C10H8BiCl3N2 in P-1 by r²SCAN+rVV10 -> formation energy -0.2 eV/atom
AsI$_2$Pu$_2$ in P-3m1 by r²SCAN+rVV10 -> magnetisation 0.77 T, spin polarisation at Fermi level 100 %
CoNi in Pnma by r²SCAN+SOC -> orbital moments (spins along b, Co) 0.068 μB, orbital moments (spins along b, Ni) 0.041 μB, orbital moments (spins along a, Co) 0.069 μB, orbital moments (spins along a, Ni) 0.039 μB
O$_9$Si$_2$Sr$_3$Zr in P2$_1$/c by r²SCAN+SOC -> valence spin splitting 0.00 meV, valence spin splitting coefficient α 0.00 eV Å, conduction spin splitting 0.00 meV, conduction spin splitting coefficient α 0.00 eV Å